{"formula": "Ti3 cluster adsorbed on the bare (100) surface of distorted cubic TaN", "case": "most stable structure located, not reacted with the substrate", "xc": "PBEsol", "remark": "the same calculation in r2SCAN+rVV10 missed its lab check; rests on an intact structure that is metastable against reacting with the surface; a soft, vacancy-free slab, unlike the real crystal", "cluster binding energy per atom vs. separated adatoms on the surface (positive = bound) [eV]": 0.79, "energy required to detach a single atom from the cluster onto the bare surface as an isolated adatom [eV]": 1.11, "formation energy per metal atom (reference: bulk metal) [eV]": 0.77, "Eb = (E_slab + n E_atom − E_cluster/slab)/n [eV]": 5.05}
{"formula": "a-InGaZnO (In:Ga:Zn = 2:1:3)", "case": "O atom (bonded to 2 In and 2 Zn; 2.65 Å from the defect) at an O vacancy (charge +2; the missing O was bonded to 1 In, 1 Ga and 2 Zn; nearest metals Zn at 2.1 Å, Zn at 2.2 Å, In at 2.4 Å, Ga at 2.5 Å and In at 3.0 Å)", "xc": "LAK on r2SCAN geometries", "remark": "such values missed their lab check; a learned potential made the glass", "¹⁷O quadrupolar coupling constant C_Q [MHz]": 1.10}
{"formula": "an isolated pair of neutral Mn and Lu atoms", "case": "lowest electronic state found, classical scattering by the repulsive part of the potential, by centre-of-mass energy", "xc": "scalar-relativistic PBE0", "remark": "not checked against measurements", "σm at 100 eV [Å²]": 3.81, "σm at 300 eV [Å²]": 2.50, "σm at 1000 eV [Å²]": 1.47, "σm at 3000 eV [Å²]": 0.813}
{"formula": "2×1-reconstructed clean Si(001)", "case": "reaction H2O(g) → OH* + H* (dissociative adsorption; OH goes to the Si atom and H to the Ge atom) at neighbouring atoms of two dimers in one row (bare Si and bare Ge), periodic surface cell, 2.36 nm²", "xc": "RPBE//r2SCAN+rVV10", "remark": "not checked against measurements; the path was followed in a higher electronic state", "energy of the product relative to the separated reactants [eV]": -1.29}